First-principles data

Ga2In2AgLi2NaS8 (C2); PBEsol; energy of mixing ΔE_mix (reference states: NaLiInGaS4 and LiAgInGaS4, both in space group I-4): 3.690 meV/atom
Ge6Si5C (Pm), neutral Si on the Ge site (Si_{Ge}) (site 5 of 6), 72-atom cell, from the pure elements; PBEsol; defect formation enthalpy ΔH_f: -0.1 eV
Rh4IrNb5(101) (P4/mmm), 11.2 Å film; PBEsol; γ_surf: 2.8 J/m2
ZrF4, neutral Zr vacancy in a sheet, 40-atom cell, Zr-rich; optB88-vdW (remark: doubtful: it includes the strain energy of another functional's geometry); defect formation enthalpy ΔH_f: 21.8 eV